Computed values

According to HSE12, RuRh4Al5 (110) (No. 123) (8.4 Å film) (remark: doubtful: it includes the strain energy of another functional's geometry) has a specific surface energy of 2.37 J/m². At the r2SCAN+SOC level, Au2Sb (0001) (No. 194) (8.6 Å film) shows a specific surface energy of 1.19 J/m².